Compound  Symmetry  Theory  Alloy formation enthalpy from the Cm parent compounds SnSi2 and SnGe2 [meV atom⁻¹]
Sn4Si7Ge  Cm  PBE+D3(BJ)  3.189